Calculated properties

r²SCAN with a full core hole run on amorphous InGaZnO4 of low density (5.53 g/cm³), O atom (neighbours Ga at 1.85 Å (which has 4 O), Ga at 1.88 Å (4 O), Ga at 1.93 Å (4 O)), defect-free, quenched sample 3, 1 eV broadening, energy scale calibrated to ZnO's measured peak (remark: not checked against measurements; a learned potential made the glass) finished: peak cross-section of the O K-edge absorption (1st of 2 peaks) = 0.98 Mb, peak cross-section of the O K-edge absorption (2nd of 2 peaks) = 1.11 Mb
HSE06-D3(BJ)//r²SCAN+rVV10 run on wurtzite CoO(0001) with 5.7 bridging OH per nm² (a model of cobalt's native oxide), inhibitor layer of pyridine (bound by pyridine → pyridine*), 1.40 nm² cell (remark: r2SCAN+rVV10 missed its lab check on layers' densities and losses; this layer may not form) finished: reaction energy per added molecule (from 0 to 0.7 per nm²) = -0.88 eV, reaction energy per added molecule (from 0.7 to 1.4 per nm²) = -1.00 eV, reaction energy per added molecule (from 1.4 to 2.1 per nm²) = -1.13 eV, reaction energy per added molecule (from 2.1 to 2.8 per nm²) = -1.34 eV, reaction energy per added molecule (from 2.8 to 3.6 per nm²) = 0.10 eV
r²SCAN on HSE06 geometries run on 4H-silicon carbide, iron atom occupying a silicon lattice site, 4H polytype, charge -2, spin 2, on the hexagonal site of Si, about Cs symmetry, nucleus: Si with 4 C at 1.82 to 1.91 Å, 3.07 Å from the atom with the most spin, mean of 2 alike, the lower in isotropic coupling's size of 2 such (remark: sensitive to the k-mesh; the isotropic part lacks core polarization) finished: isotropic ²⁹Si hyperfine coupling a = -2.50 MHz, axial ²⁹Si hyperfine coupling b (A∥ = a + 2b) = -0.48 MHz
CCSD(T) with measured sublimation enthalpies run on the reaction 1/2 [RuCl2(CO)3]2(g) + 1/2 Si2H6(g) → Ru(s) + SiCl2(g) + 3 CO(g) + 3/2 H2(g) finished: reaction enthalpy at 298 K = 1.99 eV